[r²SCAN] β-Ga2O3:Ce (C2/m) with [Ce] = 1.6×10²¹ cm⁻³ (4.17% of the Ga sites), periodic supercell, dopant charge state q = 0, site next to 6 O, undoped r2SCAN cell parameters, site point group m, SOC not included (remark: not checked against measurements; dopant states pin the Fermi level, so the carrier count is an estimate): mean energy of the minority-spin Ce f level in the conduction band (above the valence band edge) = 5.57 eV, bottom of the minority-spin Ce f level in the conduction band (above the valence band edge) = 5.22 eV, top of the minority-spin Ce f level in the conduction band (above the valence band edge) = 6.36 eV, filling of the minority-spin Ce f level in the conduction band = 0.0 %, share on Ce of the minority-spin Ce f level in the conduction band = 84 %